Formula & Space group & Case & Theory & Remark & Result & experiment \\
\hline
GaSe & P6_3/mmc & - & PBE & - & energy of formation -0.38 eV/atom & GaSe (phase not stated): formation enthalpy -38 kcal/mol (298 K) \\
SnSi5 (11-20) & P3m1 & 7.9 Å layer with hydrogen surface passivation & SCAN & - & ionization energy 4.87 eV & - \\
GeSb2Se2Te2 & R3m & neutral Te vacancy (next to 3 Ge and 3 Sb), 28-atom cell, from the pure elements & rev-vdW-DF2 & - & defect formation energy 1.52 eV & - \\
ZnRhIrGe & F-43m & - & PBE & - & lattice constant a 6.084 Å; density 12.78 g/cm³; mean distance to the nearest neighbour 2.634 Å; shortest distance between two atoms 2.634 Å & - \\
Co3TiHf2Ge2Si & Pm & - & PBEsol & doubtful & net moment 0.04 μB/atom & - \\
CrLi2O3 (010) & Cc & d_slab = 12.7 Å & r2SCAN & - & work function 5.34 eV & - \\
MgO & - & slab model of the (001) surface, film thickness ~10 Å & WC & - & electron affinity 1.12 eV & - \\
HgCaF2I2 & R-3m & - & PET-MAD-S 1.6 (machine-learned potential) & - & volume 25.5 Å³/atom & - \\
MoZrN2 & P-6m2 & - & PBEsol & - & density of states within about 0.4 eV of the Fermi level 0.516 states/eV per atom; shear modulus (Hill average) 137.4 GPa; Young's modulus (Hill average) 358.4 GPa; elastic constant C11 489.4 GPa; elastic constant C12 198.0 GPa; elastic constant C13 231.9 GPa & - \\
AlZr2 (101) & I4/mcm & d_slab = 12.7 Å & LDA & - & density of states within about 0.2 eV of the Fermi level 1.150 states/eV per atom & - \\
ScLuLa2O6 & P3m1 & - & PBE & doubtful: the cell and its end members may not have kept one structure & energy of mixing from LaLuO3 and LaScO3 in the P3m1 structure 4.491 meV/atom & - \\
NiAs-type VP (10-10) & - & d_slab = 5.4 Å & PBEsol & - & density of states within about 0.2 eV of the Fermi level 0.970 states/eV per atom & - \\